BaSc2B2O7 [No. 155] / DFT (r2SCAN) / hole mass (harmonic mean over directions): 2.475 m_e / highest zone-centre vibration of the computed cell: 1241 cm⁻¹
MnFe2O4 [No. 141], point defect Sn_Fe, 1/8 substitution / DFT-PBE / calculated gap between filled and empty levels: 0.000 eV
ZrPCl [No. 156], 2D sheet, 1 monolayer / PBE+D3(BJ) (remark: doubtful) / electron affinity: 3.74 eV
LiGaS2 [No. 160] / DFT-PBEsol (remark: doubtful) / mean distance to the nearest neighbour: 2.262 Å
ordered CrI0.5Cl2.5, 2D sheet / DFT (r2SCAN) / calculated band gap: 2.01 eV
ZnO [No. 139], point defect Fe_Zn, biaxial ε∥ = -0.8% on (001), 25% Fe / DFT-PBEsol / net spin moment of the cell: 4.035 μB / largest spin moment on one atom: 3.587 μB
ordered Al0.25Ga0.75As [No. 221], neutral point defect Al_Ga, 32 atoms per supercell / DFT-PBE / density of states within about 0.4 eV of the Fermi level: 0.498 states/eV per atom
ordered WTe0.75S1.25, 2D sheet / DFT-PBEsol (remark: doubtful) / work function: 4.95 eV
rock-salt TaC [Fm-3m], B substituting for C, 1 in 16 / DFT-PBE / lattice constant a: 4.482 Å / mean distance from the doped site to its 6 nearest neighbours: 2.247 Å / change in volume per atom: 0.524 %
HfTi2, (100) film, about 7 Å thick ({111} on the underlying cubic axes) / DFT-PBE / calculated band gap: 0.00 eV
Mo3CrN4 [No. 164] / DFT (r2SCAN) / density of states within about 0.4 eV of the Fermi level: 0.477 states/eV per atom
FeB-type YNi(001) surface [No. 62], 10.8 Å thick layer / DFT (r2SCAN) / work function: 3.13 eV
BaSrTi2O6 [No. 225] / DFT (r2SCAN) (remark: doubtful: the cell and its end members may not have kept one structure) / energy of mixing from SrTiO3 and BaTiO3 in the I4/mcm structure: 7.259 meV/atom
ordered WGe0.5Si1.5 [No. 38], neutral point defect V_Si (next to 5 Si and 5 W), 36 atoms per supercell / rVV10 / density of states within about 0.4 eV of the Fermi level: 0.297 states/eV per atom
ordered Si0.5Ge0.5 [No. 166] / DFT (r2SCAN) / calculated smallest direct gap: 0.669 eV
In2Te5(100) surface [No. 87], 8.0 Å thick layer / DFT-PBEsol / mean distance to the nearest neighbour: 2.771 Å / distance between the film's outermost nuclei: 7.224 Å / shortest distance between two atoms: 2.743 Å
CdHgSTe [No. 156], vanadium-on-Cd substitution, with 25% vanadium and +0.8% equibiaxial strain parallel to (0001) in the ordered crystal's frame / AM05 (remark: doubtful: the moment doesn't fit the electron count, so bands are partly filled on this k-mesh) / calculated gap between filled and empty levels: 0.000 eV
CoAgSn2(100) surface [No. 31], 5.8 Å thick layer / DFT-PBE / work function: 4.16 eV
ScCl3 [No. 148], 2D sheet, 1 monolayer / r2SCAN+D3(BJ) / cleavage energy: 0.18 J/m2
ordered In0.5Ga0.5Te [No. 186], 2D sheet, 3 ML / HSE06@PBE (remark: doubtful) / electron affinity: 3.89 eV
MnTe2, (001)-cut slab, around 8 Å in thickness / DFT (r2SCAN) / net magnetic moment: 1.02 μB/atom
ordered Hf0.5Ti0.5Si [No. 26], vanadium-on-Ti substitution, 1/8 substitution / DFT-PBE / lattice constant a: 3.713 Å / lattice constant b: 5.136 Å / lattice constant c: 6.732 Å / mean distance from the doped site to its 7 nearest neighbours: 2.666 Å / change in volume per atom: -0.626 %
InI, (001)-cut slab, thickness of about 12 Å, with substitution of the outermost In by K / DFT-PBEsol / calculated band gap: 1.97 eV
In3AsSb2 [P3m1] / DFT-PBE (remark: doubtful) / density of states within about 0.2 eV of the Fermi level: 0.037 states/eV per atom
CsTlClBr [P4mm], Cd substituting for Tl, 1 in 8 / DFT (LDA) (remark: doubtful) / net spin moment of the cell: 0.000 μB / largest spin moment on one atom: 0.000 μB
fluorite-type CoSi2(111) surface [No. 225], 15.5 Å thick layer / MACE-MPA-0 (machine-learned potential) / surface energy: 1.51 J/m2
wurtzite AlAs [P63mc], (10-10) surface, 3.4 Å film / RPBE (remark: doubtful: it includes the strain energy of another functional's geometry) / surface energy: 0.42 J/m2
LiAgF4 [No. 14] / HSE06@PBE / calculated smallest direct gap: 3.758 eV
ordered NiGe0.5Si0.5(010) surface [No. 26], 11.5 Å thick layer / DFT-PBEsol / density of states within about 0.2 eV of the Fermi level: 0.501 states/eV per atom
K2NiF4-type Ba2PbO4, point defect Cl_O (next to 2 Pb), doped with 12.5% chlorine / DFT-PBEsol / lattice constant c: 13.32 Å / mean distance from the doped site to its 2 nearest neighbours: 2.687 Å / change in volume per atom: 16.04 %
rock-salt ScS, point defect Br_S, 1/16 substitution / MACE-MPA-0 (machine-learned potential) / substitution energy: 2.03 eV
In5GaTe3Se3 [No. 8], 2D sheet, 1 monolayer / PBE0@PBE (remark: doubtful) / ionization energy: 6.35 eV